Task: estimate the RPBE//rev-vdW-DF2 result for Al(Me-amd) adsorbed on Al-terminated θ-CuAl2(001) precovered with 8.2 N per nm² (1.46 nm² cell, Me-amd: N,N'-dimethylacetamidinate) (remark: the same calculation in rev-vdW-DF2 missed its lab check on clean surfaces; the surface itself rearranges; the search may have missed a lower arrangement of the layer; may include a further rebuilding of the surface).
Answer: formation energy relative to Al(s), CH4(g), NH3(g) and H2(g) 4.08 eV